DFT results

With r2SCAN, we obtain for Ca4Mg4SnGe3 in I4mm a density of 3.343 g/cm³, a mean distance to the nearest neighbour of 2.916 Å, a lattice constant a of 6.307 Å, a lattice constant c of 14.84 Å, a mean distance from Sn to its 9 nearest neighbours of 3.086 Å and a mean distance from Ge to its 9 nearest neighbours of 3.041 Å.
With HSE06, we obtain for tetragonal MgPt2In intermetallic in #139 an elastic Debye temperature of 288.2 K.
Calculations on orthorhombic MgCN2 in #62 with HSE06 (remark: doubtful: it includes the strain energy of another functional's geometry) yield an energy relative to the P63/mmc structure of 32.14 meV/atom.
With PET-OMat-S (machine-learned potential), we obtain for monoclinic ordered Pb2CdS1.5Se1.5 in #12 (+1.5% [010] uniaxial strain) a lowest optical phonon at the zone centre (negative if imaginary) of -44.82 cm⁻¹.
With HSE06, we obtain for trigonal InMnVH6 (indium manganese vanadium hydride) in #149 (remark: doubtful) a theoretical band gap of 0.91 eV.
With HSEsol, we obtain for trigonal SrSbAs in #156 a density of states within about 0.2 eV of the Fermi level of 0.203 states/eV per atom.
With TM, we obtain for rhombohedral NbHfCN in #160 a volume of 11.4 Å³ per atom.
Calculations on orthorhombic CrB4 (chromium boride) in #71 (-0.8% [100] uniaxial strain) with PBEsol yield a density of states within about 0.2 eV of the Fermi level of 0.092 states/eV per atom, an energy relative to the unstrained cell of 0.641 meV/atom and a uniaxial stress, positive in tension of -3.728 GPa.
Calculations on monoclinic K2Tl3InCl6 (potassium thallium indium chloride) in #5 with r²SCAN+SOC yield a volume of 32.3 Å³ per atom.
Calculations on alpha-Ti (+2% strain along [0001], no Poisson relaxation) with r2SCAN yield a resistivity at 300 K of 45.9 μΩ cm. In experiments on unstrained Ti (α hcp, P63/mmc), the resistivity is 42 μΩ cm.
Calculations on Ag2HfBr5Cl in Cm with PET-OMAD-S+D3(BJ) (machine-learned potential) yield a shear modulus (Hill average) of 8.02 GPa, a Young's modulus (Hill average) of 21.67 GPa, a highest zone-centre vibration of the computed cell of 282.0 cm⁻¹, an energy of mixing from Ag2HfCl6 and Ag2HfBr6 in the P-31m structure of -0.957 meV/atom and a Poisson's ratio (Hill average) of 0.350.
With ωB97X, we obtain for rhombohedral FrYSe2 (francium yttrium selenide) in #166 (+1.6% [11-20] uniaxial strain) a theoretical smallest direct gap of 7.116 eV.
With optB88-vdW, we obtain for Pb2TeCl2 in R-3m (remark: without LO-TO splitting) a highest zone-center phonon frequency of 168 cm⁻¹.
Calculations on trigonal SrRuIrSe6 (strontium ruthenium iridium selenide) in #149 with SevenNet-l3i5 (machine-learned potential) yield an elastic constant C44 of 12.83 GPa, a Poisson's ratio (Hill average) of 0.403, a longitudinal speed of sound in a polycrystal of 3.427 km/s, a transverse speed of sound in a polycrystal of 1.383 km/s and an elastic Debye temperature of 161.1 K.
Calculations on tetragonal RbMgAgTe2 (rubidium magnesium silver telluride) in #119 (-1% [001] uniaxial strain) with GW (G₀W₀@HSE06) yield a theoretical smallest direct gap of 2.844 eV.
With evGW0@r²SCAN, we obtain for MgHgTe2 in P-4m2 a theoretical band gap of 1.56 eV.
Calculations on ferroelectric LiNbO3 in #161 (+2.4% [0001] uniaxial strain) with PET-OMat-S (machine-learned potential) yield an energy relative to the unstrained cell of 3.357 meV/atom and a uniaxial stress, positive in tension of 4.195 GPa.
With SCAN+rVV10, we obtain for orthorhombic WHfO4 (tungsten hafnium oxide) in #44 a theoretical band gap of 0.00 eV.
Calculations on monoclinic ordered Cs0.5Rb0.5InI3 in #8 (at the lattice parameters of CsRbIn2Br6) with PBEsol yield a lowest optical phonon at the zone centre (negative if imaginary) of 20.52 cm⁻¹, a mean electronic relative permittivity of 4.519 and a long-wavelength refractive index (mean over directions) of 2.126.
Calculations on tetragonal Rh2PtGa intermetallic in #123 with HSE06 (remark: without LO-TO splitting) yield a highest zone-center phonon frequency of 233 cm⁻¹.
With PET-OMat-S (machine-learned potential), we obtain for tetragonal BaSe2S in #113 (-3% [100] uniaxial strain) a lowest optical phonon at the zone centre (negative if imaginary) of 52.31 cm⁻¹.
Calculations on rhombohedral ordered Sn0.5Ge0.125Si0.375 in #160 with PBEsol (remark: without LO-TO splitting) yield a highest zone-center phonon frequency of 432 cm⁻¹.
With r²SCAN+D4, we obtain for Cd2SiTe4 in I-42m (remark: without LO-TO splitting) a highest zone-center phonon frequency of 363 cm⁻¹.
With HSE06, we obtain for rhombohedral Al5B2P2Sb5 in #160 (at the lattice parameters of Al5B2P2As5) a theoretical band gap of 0.00 eV.